amorphous InGaO_x (In/Ga = 1/2), O atom (bonded to 2 In and 2 Ga; 2.74 Å from the defect) at interstitial H (charge -1; as H on metal; nearest metals In at 1.8 Å, Ga at 2.3 Å, Ga at 2.5 Å, In at 3.0 Å and In at 3.1 Å)
functional: r2SCAN
remark: such values missed their lab check; a learned potential made the glass; usually not the lowest form at this charge
¹⁷O quadrupolar coupling constant C_Q: 2.04 MHz
asymmetry parameter of the nuclear quadrupole interaction: 0.89